Calculated properties

LDA run on Cr₂V₅Ti (space group No. 139) finished: density of states within about 0.4 eV of the Fermi level = 1.498 states/eV per atom
r2SCAN-L run on In₃HgZn₂Ba₆ (space group No. 71) finished: density of states within about 0.4 eV of the Fermi level = 0.744 states/eV per atom
PBEsol run on InCu₄Mg (space group No. 216) finished: density of states within about 0.4 eV of the Fermi level = 0.395 states/eV per atom
GFN1-xTB (tight binding) run on Mo₂NbSSe₅, 2D sheet finished: density of states within about 0.4 eV of the Fermi level = 0.620 states/eV per atom
PBEsol run on SnCu₄Ba₂Ge₃ (space group No. 115), neutral Ge vacancy (4-fold site), 30 atoms per supercell (remark: doubtful: it relaxed to a cell whose proportions differ from the given one's by over 8%) finished: density of states within about 0.4 eV of the Fermi level = 0.522 states/eV per atom
HSE06 run on SrAu3Sn3 (space group Pmmn), neutral Au vacancy (6-fold site), 28-atom cell finished: density of states within about 0.4 eV of the Fermi level = 0.293 states/eV per atom
HSE06 run on Al₄Ag₆Y (space group No. 187), Ag-site Pb (4-fold site), 1 in every 18 substituted finished: density of states within about 0.4 eV of the Fermi level = 0.236 states/eV per atom
r2SCAN+rVV10 run on Mn₂TiS₆ (space group No. 164), S-site P (site 2 of 3), 1 in every 24 substituted finished: density of states within about 0.4 eV of the Fermi level = 0.201 states/eV per atom, spin polarisation near the Fermi level = 27.22 %, net spin moment of the cell = 23.38 μB, largest spin moment on one atom = 3.185 μB
rMS-RPBEl run on Pt₁₂CrTi₃ (space group No. 123) finished: density of states within about 0.4 eV of the Fermi level = 0.571 states/eV per atom, spin polarisation near the Fermi level = 32.64 %, largest spin moment on one atom = 3.318 μB
PBEsol run on Ga₉La₃Mg₂ (space group No. 12) finished: density of states within about 0.4 eV of the Fermi level = 0.376 states/eV per atom
BEEF-vdW run on GaTi₂C (space group No. 166), neutral Ti-on-Ga antisite, 28 atoms per supercell finished: density of states within about 0.4 eV of the Fermi level = 0.587 states/eV per atom
r2SCAN+SOC run on Sn₂Zn₂Sr₃ (space group No. 71), neutral Sn interstitial, 35 atoms per supercell finished: density of states within about 0.4 eV of the Fermi level = 0.416 states/eV per atom
r2SCAN run on AlRuMnTi (space group No. 216), Mn-site Zn, 1 in every 8 substituted (remark: doubtful) finished: density of states within about 0.4 eV of the Fermi level = 0.700 states/eV per atom, spin polarisation near the Fermi level = -25.37 %, net spin moment of the cell = 21.59 μB, largest spin moment on one atom = 3.615 μB
LDA run on Mn2Fe4GeGa (space group Amm2) finished: density of states within about 0.4 eV of the Fermi level = 1.009 states/eV per atom, spin polarisation near the Fermi level = 1.26 %, largest spin moment on one atom = 1.742 μB
rVV10 run on 4Hb-TaS2 (space group P63/mmc), Se substituting for S (site 1 of 2), 1 in 24 finished: density of states within about 0.4 eV of the Fermi level = 0.542 states/eV per atom
r2SCAN run on Nb₃Se₄ (space group No. 176) finished: density of states within about 0.4 eV of the Fermi level = 0.377 states/eV per atom
PBEsol run on InIrO₄ (space group No. 14), O-site Cl (next to 2 In and 1 Ir), 1 in every 16 substituted finished: density of states within about 0.4 eV of the Fermi level = 0.478 states/eV per atom
GAM run on yuanjiangite (SnAu), Sn-site Ti, 6.25% Ti doping finished: density of states within about 0.4 eV of the Fermi level = 0.545 states/eV per atom, net spin moment of the cell = 0.001 μB, largest spin moment on one atom = 0.000 μB
LDA run on CoSc₆Te₂ (space group No. 189) finished: density of states within about 0.4 eV of the Fermi level = 1.137 states/eV per atom
LDA run on TaWS3Te (space group P1), neutral W-on-Ta antisite (6-fold site), 24-atom cell finished: density of states within about 0.4 eV of the Fermi level = 0.390 states/eV per atom
r2SCAN run on Ga₂Ba₃ (space group No. 127), neutral H interstitial defect, 40 atoms per supercell finished: density of states within about 0.4 eV of the Fermi level = 1.070 states/eV per atom
MGGAC run on Ti₃CS (space group No. 63), neutral O interstitial defect, 30 atoms per supercell finished: density of states within about 0.4 eV of the Fermi level = 0.417 states/eV per atom
r2SCAN+D3(BJ)-ATM+SOC run on SnPt3Se8 (space group P-3m1), neutral Pt-on-Se antisite (site 1 of 4), 36-atom cell finished: density of states within about 0.4 eV of the Fermi level = 0.119 states/eV per atom
HSE06 run on GaZn₃Sr₄ (space group No. 25), neutral Ga vacancy, 32 atoms per supercell finished: density of states within about 0.4 eV of the Fermi level = 0.686 states/eV per atom